r2SCAN meta-GGA predicts that Ge5 Ir3 Sr2 (Ibam, orthorhombic) has a formation energy from the elements of -0.61 eV/atom. r2SCAN with spin–orbit coupling predicts that C14H11NO3S (P-1, triclinic) has a spin splitting of the valence band of 0.00 meV, a spin-splitting coefficient α_VB of 0.00 eV Å, a SOC-induced conduction-band spin splitting of 0.00 meV and a spin-splitting coefficient α for conduction electrons of 0.00 eV Å.